Computed values

We ran r2SCAN+U+rVV10 on FeMoCl6 (P-62m) and found that its largest atomic moment is 4.03 μB, its magnetisation is 0.00 T and its lead of parallel spins over the best other order is -94 meV per magnetic atom.

When MnSO4 (Pmn21) is calculated with r2SCAN+U, the density is 3.41 g/cm³ and the energy above competing phases is 10 meV/atom. In experiments on MnSO4 (α, Cmcm), the density is 3.46 g/cm³ (X-ray density, from lattice constants).

We ran r2SCAN+rVV10 on ClI₅Zr₃ (No. 11) and found that its volume is 30.8 Å³ per atom.

We ran r2SCAN on Al₂Mg₂N₄Sr (No. 8) and found that its magnetic moment is 0.00 μB per atom.

We ran r2SCAN on C₆CuLi₅N₆ (No. 157) and found that its density is 1.78 g/cm³ and its cohesive energy is 5.06 eV/atom.

We ran r2SCAN+U on CrF₆Fe (No. 225) and found that its density is 3.28 g/cm³.

We ran PBE on Ba₂O₆SmW (No. 225) (remark: 4f levels left out) and found that its computed band gap is 0.00 eV.

When FeInS3 (Cmcm) is calculated with r2SCAN, the density is 4.33 g/cm³ and the cohesive energy is 3.77 eV/atom.